Simulation summary

reaction Ru(C6H6)(chd)* → Ru(chd)* + C6H6* on Ru(0001) precovered with 5.0 O per nm², 1.59 nm² cell, chd: 1,3-cyclohexadiene; rev-vdW-DF2 (remark: DFT didn't follow the whole path; the saddle is mainly another motion than the bond's breaking); breaking Ru-C bond distance at the TS: 2.20 angstrom; ν‡ (magnitude of the imaginary frequency, fixed slab): 62 cm-1; net atomic Bader charges summed over the adsorbate in the transition state: 0.10 e; zero-point energy contribution to the forward activation barrier: -0.08 eV
splitting of Ru(CO)3* into Ru(CO)2* and CO* on the RuAl(100) surface with aluminum as the outermost layer; rev-vdW-DF2; breaking Ru-C bond distance at the TS: 3.48 angstrom; ν‡ (magnitude of the imaginary frequency, fixed slab): 155 cm-1; net atomic Bader charges summed over the adsorbate in the transition state: -3.49 e; zero-point energy contribution to the forward activation barrier: -0.06 eV